r2SCAN+rVV10 run on surface obtained from bare monoclinic WO3(001) by removing 2.8 O per nm² and filling the vacated sites with S, surface area of 1.08 nm² per cell (remark: from a provisional projection) finished: mean S-W ICOHP for added sulfur bonded to 1 W = -8.48 eV, mean S-W bond order (ICOBI) for added S bonded to 1 W = 2.00